DFT results

At the r2SCAN+rVV10 level, intermetallic Ir4PtBe7 (P4/mmm) shows a net magnetization of 0.00 μB/atom.
According to HSE06, on the structure from r2SCAN, β-Ca2SiO4 has an ion-clamped dielectric constant from the HSE06 hybrid functional of 2.98.